Crystal, Symmetry, System, Theory, Remark, Surface energy σ [J/m^2]
C2 Nb2 Zr1(100), Immm, 8.1 Å thick, GGA-PBEsol, -, 3.43
Ag1 Co1 Ru2(11-20), P3m1, 8.1 Å thick, MACE-MPA-0 (machine-learned potential), -, 1.80
UCu2As2, P-3m1, "(11-20) surface, 6.0 Å film", PET-OMat-S (machine-learned potential), -, 0.99
Ga4NP2Sb, P3m1, "(11-20) surface, 3.8 Å film", BLYP, doubtful: it includes the strain energy of another functional's geometry, 0.00
AcCN2F, P21/m, "(010) surface, 10.3 Å film", mBEEF, doubtful: it includes the strain energy of another functional's geometry, 0.67
Mg2 O3 Sr1(100), Immm, 6.7 Å thick, rigid-ion Morse (force field), -, 1.30
Al6 Ni5 Ru1(010), Cmmm, 6.1 Å thick, GGA-PBEsol, -, 1.86
Ag1 Hf1 In1 Pd1(110), F-43m, 9.3 Å thick, GGA-PBEsol, -, 1.51
Pt1 Ta1 Zn2(110), P4mm, 4.0 Å thick, GGA-PBEsol, -, 1.91
Cd1 Cl6 Cs1 Tl1(11-20), P312, 13.6 Å thick, r²SCAN, -, 0.15
In1 Pd2 Ti1(10-10), P63/mmc, 11.4 Å thick, GGA-PBEsol, -, 1.86
Y3ScC2Se2, P3m1, "(11-20) surface, 9.1 Å film", LDA, doubtful: it includes the strain energy of another functional's geometry, 1.60
Cu2 Pt3 W1(101), P4/mmm, 10.7 Å thick, PET-OMat-S (machine-learned potential), -, 1.99
Al1 Ga1 Se4 Sr1(100), P4/nbm, 7.7 Å thick, LDA, doubtful: it includes the strain energy of another functional's geometry, 0.35
Co2 Ni3 Pd2(11-20), R3m, 5.1 Å thick, MACE-MPA-0 (machine-learned potential), -, 1.89
Ag2 F5 Zn1(001), Cmcm, 10.6 Å thick, SOGGA, doubtful: it includes the strain energy of another functional's geometry, 0.16
Cu1 Ga1 Zr4(101), P4/mcc, 4.1 Å thick, r2SCAN+rVV10, -, 1.93
AgCl (silver chloride), R3m, "(11-20) slab, 4.2 Å thick", HSE, doubtful: it includes the strain energy of another functional's geometry, 0.10
CrB-type ScGa(100), -, 7.9 Å thick, GGA-PBEsol, -, 1.63
Ga1 Ni1 V1(10-10), P63/mmc, 10.7 Å thick, GGA-PBEsol, -, 2.19
Ag2 Br2 Cl3 Cs3(100), I4/mmm, 10.2 Å thick, HISS, doubtful: it includes the strain energy of another functional's geometry, 0.11
Au5 In1(110), P2/m, 11.4 Å thick, WC, doubtful: it includes the strain energy of another functional's geometry, 1.20
BaV2O6, C2/m, "(010) surface, 7.5 Å film", HISS, doubtful: it includes the strain energy of another functional's geometry, 0.28
C1 V3(010), Pnma, 13.1 Å thick, r2SCAN+rVV10, -, 3.56
Cl2 Cs2 I2 Sn1(100), I4/mmm, 8.3 Å thick, GGA-PBEsol, -, 0.16
Sn1 Ta1 Ti2(110), P4/mmm, 4.8 Å thick, mBEEF, doubtful: it includes the strain energy of another functional's geometry, 1.71
La1 Pt2 Zn4(100), P42/mnm, 11.3 Å thick, TM, doubtful: it includes the strain energy of another functional's geometry, 1.86
Al1 Cu1 Zn2(100), I4/mmm, 5.6 Å thick, PET-OMAD-S (machine-learned potential), -, 1.21
Hf2 Sn1(001), I4/mmm, 14.4 Å thick, vdW-DF-C09, doubtful: it includes the strain energy of another functional's geometry, 3.00
Bi1 O6 Sc1 Sr2(010), P21/c, 8.7 Å thick, r²SCAN, -, 1.28
C1 Ir1 V2(11-20), P63/mmc, 7.1 Å thick, HSE, doubtful: it includes the strain energy of another functional's geometry, 3.37
B8 aluminum phosphide(10-10), -, 9.3 Å thick, GGA-PBEsol, -, 1.20